Calculated properties

## CrB-type ZrAl in Cmcm
r2SCAN meta-GGA results
median phonon energy weighted by contribution to the resistivity at 77 K: 15 meV

## Li2Nd2Si3 in Cmcm
r2SCAN meta-GGA results
median phonon energy weighted by contribution to the resistivity at 77 K: 14 meV

## NdRhSi2 in Cmcm
r2SCAN meta-GGA results
median phonon energy weighted by contribution to the resistivity at 77 K: 11 meV

## hexagonal LaPdHg in P6̄2m
r2SCAN meta-GGA results
median phonon energy weighted by contribution to the resistivity at 77 K: 8.7 meV

## rhombohedral PtSnSi in R3̄m
r2SCAN meta-GGA results
median phonon energy weighted by contribution to the resistivity at 77 K: 7.0 meV

## hexagonal Y₃Mg₃IrCuAl in P6̄
PBEsol+SOC results
median phonon energy weighted by contribution to the resistivity at 77 K: 9.3 meV

## rhombohedral Zr₆ON in R32
r2SCAN meta-GGA results
median phonon energy weighted by contribution to the resistivity at 77 K: 18 meV

## WMo3 in P2/m
PBEsol+SOC results
median phonon energy weighted by contribution to the resistivity at 77 K: 22 meV

## tetragonal ZrGa in I4₁/amd
r2SCAN meta-GGA results
median phonon energy weighted by contribution to the resistivity at 77 K: 15 meV

## ZrMoN in P4/nmm
r2SCAN meta-GGA results
median phonon energy weighted by contribution to the resistivity at 77 K: 21 meV

## tetragonal NbPd₆Zn in P4/mmm
r2SCAN meta-GGA results
median phonon energy weighted by contribution to the resistivity at 77 K: 13 meV

## orthorhombic Np
PBEsol+SOC results
median phonon energy weighted by contribution to the resistivity at 77 K: 12 meV